Calculated properties

formula & symmetry & case & method & result \\
\hline
CdSnAsP & I2$_{1}$2$_{1}$2$_{1}$, #24 & - & MS-PBEl & average volume per atom 27.3 A^3/atom \\
CuFeCoGe$_{2}$ & P2/c, #13 & gold atom occupying a copper lattice site, 1 in 6 & HSEsol & density of states N(E) averaged over approximately E$_{F}$ ± 0.4 eV 0.287 states/eV per atom \\